crystal & system & functional & remark & ΔE_seg,FS from substitutional bulk Cu, minimum-energy site on either fracture surface, negative if bound [eV] \\
\hline
Zn segregated at the Σ7 (321)[-111] symmetric tilt grain boundary in fcc Cu & areal solute density 1/0.96 nm⁻² & DFT-r2SCAN & not checked against measurements & -0.33 \\